PBEsol+D3 gives Al3GaAs4 in Cm an E_form of -0.41 eV atom⁻¹.
SevenNet-0 (machine-learned potential) gives HfTi2GeO8 in Pm an E_form of -2.80 eV atom⁻¹.